formula & symmetry & theory & atomic volume [A^3/atom] \\
\hline
Mg$_2$ZnSb$_2$ & P3m1 & DFT-HSE06 & 24.7 \\